HISS predicts that a zinc–cadmium defect pair (ZnGa–CdGa) in wurtzite GaN (M_tot = 1 μ_B at q = -1, M_tot = 0 μ_B at q = -2, metastable state at q = -2) (remark: the pair isn't bound at some charges; from an extrapolated curve; such barriers missed their lab check, and real ones can be far lower) has a classical hole capture barrier at charge -2 from the configuration coordinate diagram of 0.91 eV.

DFT (r2SCAN) gives a vacancy of Si next to interstitial H in 4H-SiC [P63mc] (on the hexagonal site of Si, net spin 1 μB at charge 0 and 2 μB at charge -1) (remark: may be a broken-symmetry spin state; the spin is unsure; such barriers missed their lab check, and real ones can be far lower) a classical e⁻ capture barrier (CCD curve crossing, q_initial = 0) of 1.73 eV, an electron capture barrier from Marcus theory (initial charge state 0) of 1.72 eV, a classical hole capture barrier at charge -1 from the configuration coordinate diagram of 0.70 eV and a Marcus barrier for hole capture in charge state -1 of 0.63 eV.

hybrid DFT (HSE06) gives a hydrogen–aluminum defect pair (Hᵢ–Al_Si) in beta-N₄Si₃ (M_tot = 0 μ_B at q = 0, M_tot = 1 μ_B at q = -1, metastable state at q = -1) (remark: one charge is never the lowest (negative U); such barriers missed their lab check, and real ones can be far lower) a classical hole capture barrier at charge -1 from the configuration coordinate diagram of 2.14 eV.

DD-r2SCAN predicts that a silicon interstitial (Siᵢ) in diamond cubic Si (net magnetization 0 μB (q = 0), 1 μB (q = -1)) (remark: from an extrapolated curve; such barriers missed their lab check, and real ones can be far lower) has a classical e⁻ capture barrier (CCD curve crossing, q_initial = 0) of 0.01 eV.

DFT (r2SCAN) predicts that a nitrogen atom occupying an oxygen lattice site (NO) in cubic O₃Y₂ (M_tot = 1 μ_B at q = +4, M_tot = 2 μ_B at q = +3, metastable state at q = +3) (remark: it has rearranged away from the named sites; one charge is never the lowest (negative U); a lower electronic state was found; the host also self-traps holes; such barriers missed their lab check, and real ones can be far lower) has a classical hole capture barrier at charge +3 from the configuration coordinate diagram of 0.34 eV and a Marcus barrier for hole capture in charge state +3 of 0.29 eV.

DD-r2SCAN predicts that Si on Hf's site next to a vacancy of O in HfZrO4 [Pc] (on the O site with 2 Hf + 1 Zr neighbours at a mean 2.11 Å, net spin 0 μB at charge +2 and 1 μB at charge +1) (remark: one charge is never the lowest (negative U); from an extrapolated curve; such barriers missed their lab check, and real ones can be far lower) has a classical e⁻ capture barrier (CCD curve crossing, q_initial = +2) of 0.08 eV.

HISS gives a hydrogen–vacancy defect pair (Hᵢ–V_Ga) in monoclinic Ga₂O₃ (Ga site type: 4 × O at mean 1.84 Å, spin polarization 2 μB at q = +2 and 1 μB at q = +1) (remark: the same atoms are lower as another defect; the carrier changes its orbital on the way; one vibration describes it poorly; the host also self-traps holes; from an extrapolated curve; such barriers missed their lab check, and real ones can be far lower) a classical hole capture barrier at charge +1 from the configuration coordinate diagram of 0.03 eV.

DFT (r2SCAN) gives a silicon–silicon defect pair (SiHf–SiHf) in m-HfO₂ (net magnetization 0 μB (q = 0), 1 μB (q = -1)) (remark: one charge is never the lowest (negative U); one vibration describes it poorly; the host also self-traps holes; such barriers missed their lab check, and real ones can be far lower) a classical hole capture barrier at charge -1 from the configuration coordinate diagram of 1.63 eV.

HISS predicts that a fluorine atom occupying an oxygen lattice site (FO) in rutile O₂Ti [P4₂/mnm] (net magnetization 0 μB (q = +1), 1 μB (q = 0)) (remark: depends on the cell's size; from an extrapolated curve; such barriers missed their lab check, and real ones can be far lower) has a classical e⁻ capture barrier (CCD curve crossing, q_initial = +1) of 0.04 eV and an electron capture barrier from Marcus theory (initial charge state +1) of 0.04 eV.

HISS gives a lithium–carbon defect pair (Liᵢ–C_O) in alpha-quartz O₂Si [P3₂21] (net magnetization 0 μB (q = +3), 1 μB (q = +2)) (remark: the same atoms are lower as another defect; one charge is never the lowest (negative U); the pair isn't bound at some charges; an unsure charge correction; such barriers missed their lab check, and real ones can be far lower) a classical hole capture barrier at charge +2 from the configuration coordinate diagram of 0.04 eV and a Marcus barrier for hole capture in charge state +2 of 0.03 eV.

DFT (r2SCAN) gives a hydrogen–zinc defect pair (Hᵢ–Zn_Al) in α-Al₂O₃ (net magnetization 1 μB (q = +1), 0 μB (q = 0)) (remark: from an extrapolated curve; such barriers missed their lab check, and real ones can be far lower) a classical hole capture barrier at charge 0 from the configuration coordinate diagram of 0.09 eV and a Marcus barrier for hole capture in charge state 0 of 0.10 eV.

DFT (r2SCAN) gives S on As's site next to a vacancy of Ga in zinc-blende GaAs [F-43m] (net spin 2 μB at charge 0 and 1 μB at charge -1) (remark: the spin is unsure; depends on the cell's size; from an extrapolated curve; such barriers missed their lab check, and real ones can be far lower) a classical hole capture barrier at charge -1 from the configuration coordinate diagram of 0.00 eV and a Marcus barrier for hole capture in charge state -1 of 0.00 eV.